Calculated properties

| Formula | Space group | System | Functional | DOS near E$_{F}$ (about ±0.2 eV) [states/eV per atom] |
|---|---|---|---|---|
| KAgF$_{3}$ | Pnma, No. 62 | (100) face, 12.3 Å film | r²SCAN | 0.239 |